First-principles data

At the PBE0-D3(BJ)/SMD//B3LYP-D4 with no outer waters level, the 2H⁺/2e⁻ reduction of [Pt(OH)5(H2O)]⁻ to [Pt(OH)3(H2O)]⁻ and 2 H2O in water (remark: the same calculation in ωB97M-V/SMD missed its lab check; the method's mean absolute error on like measurements is 0.38 V) shows a standard reduction potential vs SHE of 0.90 V.

According to r²SCAN-D4/SMD//B3LYP-D4 with 12 explicit outer waters, the reduction half-reaction [Ir(OH)3(H2O)3]⁺ + H⁺ + e⁻ ⇌ [Ir(OH)2(H2O)4]⁺ in aqueous solution (remark: the method's mean absolute error on like measurements is 0.30 V) has a standard reduction potential vs SHE of 0.56 V.

According to r²SCAN-D4/SMD//B3LYP-D4 with no outer waters and a literature proton hydration energy, the cathodic half-reaction converting [Fe(CN)2(H2O)4]⁺ to neutral [Fe(CN)2(H2O)4] in aqueous media (ligand, in any protonation state: cyanide) (remark: the same calculation in ωB97M-V/SMD missed its lab check; the method's mean absolute error on like measurements is 0.26 V) has a standard reduction potential vs SHE of 0.79 V.

At the PBE0-D3(BJ)/SMD//B3LYP-D4 with 12 explicit outer waters level, the aqueous half-reaction [MoO3F2(H2O)]²⁻ + e⁻ ⇌ [MoO2F2(OH)2]³⁻ (remark: the method's mean absolute error on like measurements is 0.19 V) shows a standard reduction potential vs SHE of -0.96 V.

According to r²SCAN-D4/SMD//B3LYP-D4 with 12 explicit outer waters, the aqueous half-reaction [Ru(OH)3(H2O)3] + H⁺ + e⁻ ⇌ [Ru(OH)2(H2O)4] (remark: the method's mean absolute error on like measurements is 0.30 V) has a standard reduction potential vs SHE of -0.65 V.

According to ωB97M-V/C-PCM//B3LYP-D4 with no outer waters, the aqueous half-reaction [Fe(OH)(H2O)5]²⁺ + H⁺ + e⁻ ⇌ [Fe(H2O)6]²⁺ (remark: the same calculation in ωB97M-V/SMD missed its lab check) has a standard reduction potential vs SHE of 1.59 V.

At the ωB97M-V/C-PCM//B3LYP-D4 with no outer waters and a literature proton hydration energy level, the aqueous half-reaction [Mn(HO2)(H2O)5]²⁺ + e⁻ ⇌ [Mn(HO2)(H2O)5]⁺ (ligand, in any protonation state: peroxide) (remark: the same calculation in ωB97M-V/SMD missed its lab check; spin-contaminated) shows a standard reduction potential vs SHE of 1.45 V.

According to ωB97M-V/SMD//B3LYP-D4 with no outer waters and a literature proton hydration energy, the aqueous half-reaction [MoOCl2(H2O)3] + e⁻ ⇌ [MoCl2(OH)2(H2O)2]⁻ (remark: this method missed its lab check; the method's mean absolute error on like measurements is 0.49 V) has a standard reduction potential vs SHE of -0.34 V.